Calculated properties

Task: estimate the r²SCAN+D3(BJ) result for TiPt3Se6Te2 in P3m1, no. 156 (on the lattice of HfPt3Se6Te2).
Answer: density of states within about 0.4 eV of the Fermi level 0.321 states/eV per atom, spin polarisation near the Fermi level 17.96 % and largest spin moment on one atom 0.181 μB

Task: estimate the HSE result for KAuCdSe2 in P2/c, no. 13.
Answer: theoretical band gap 2.60 eV

Q: What does MS-PBEl give for Ag2BiGaSe4 in P-1 (C2/m order)?
A: The density of states within about 0.4 eV of the Fermi level is 0.226 states/eV per atom.

Task: estimate the DFT-LDA result for HfTi3Se8 in C2/m, no. 12.
Answer: density of states within about 0.4 eV of the Fermi level 0.299 states/eV per atom